DFT results

CdZn4Se5 (I-4m2, #119) by r2SCAN+rVV10 -> formation energy per atom -0.80 eV atom⁻¹
LaMg3H8 (Pm-3m), (210) surface by DFT (r2SCAN) (remark: perhaps lowered by a distortion) -> E_surf 0.41 J/m²